Ca2NiCuSn4 (Amm2)
functional: HSE
computed band gap: 0.00 eV